InBr$_{2}$Cl (C2) was studied in r2SCAN+D4, where its mixing energy relative to InCl$_{3}$ and InBr$_{3}$ in the C2/m structure equals 2.283 meV per atom.